| crystal | case | functional | WBI of the Sb–O bond to the leaving group | IAO charge on the central Sb atom [e] | IAO atomic charge on the departing O atom [e] |
|---|---|---|---|---|---|
| the third transition state in the aqueous cleavage of the Sb-O bond of Sb(OH)2-OSb(OH)2 (a cluster model of the native oxide of a III-V compound of Sb) by F⁻ | 3 further explicit waters, etchant at 1 mol/L, associative path; at this point: H transfer | ωB97M-V/SMD//B3LYP-D4 | 0.19 | 1.57 | -0.88 |